{"compound": "Co diffusion along the Σ5 (310)[001] symmetric tilt grain boundary in fcc Ir", "method": "DFT-PBEsol", "remark": "the same calculation in r2SCAN missed its lab check", "energy difference between substitutional Co and the most stable state of Co there [eV]": 0.00, "interstitial or interstitialcy Co defect energy, with the most stable Co state there as zero [eV]": 0.63}